Calculated properties

Crystal  Symmetry  Case  Method  Remark  Result
rutile germanium(IV) oxide  -  point defect Cd_{Ge}, lowest-energy configuration for each charge state  DFT (r2SCAN)  the supercell may bias an open shell's anisotropy; not checked against measurements  gradient of formation energy against tensile biaxial strain, (001) plane, charge -1, p-type limit (EF at VBM) -263 meV/%; dE_f/dε (uniaxial stress ∥ [100], tensile ε > 0, q = -1, EF = E_VBM) -70 meV/%
alpha-quartz SiO2  P3221  C on O's site next to Hf on Si's site, in its lowest form at each charge  DD-r²SCAN  depends on the cell's size; the supercell may bias an open shell's anisotropy; not checked against measurements  gradient of formation energy against tensile biaxial strain, (001) plane, charge +1, p-type limit (EF at VBM) -110 meV/%; strain derivative of the defect formation energy for uniaxial stress along [100] (tensile strain positive), charge state +1, EF at the VBM, minimum over defect orientations -154 meV/%; maximum strain derivative of the defect formation energy over orientations, uniaxial tension along [100], charge state +1, Fermi level at the VBM 55 meV/%